Simulation summary

According to GGA-PBE, AlCu(11-20) [P-6m2] (8.3 Å thick film) has a DOS within ~0.2 eV of EF of 0.362 states/eV per atom.

At the GGA-PBE level, AgCoAl(100) [I4mm] (4.3 Å thick film) shows a DOS within ~0.2 eV of EF of 1.452 states/eV per atom.